Computed values

YAuCu4 (space group F-43m) (+4.5% biaxial strain in the (001) plane) was studied in SevenNet-l3i5 (machine-learned potential), where its strain energy equals 23.56 meV/atom and its half-trace of the in-plane stress tensor (compression negative) equals 5.115 GPa.
trigonal Te (space group P3121, #152) (-2% equibiaxial strain in (0001)) was studied in PBEsol+D3(BJ), where its strain energy equals 4.489 meV/atom and its half-trace of the in-plane stress tensor (compression negative) equals -1.206 GPa.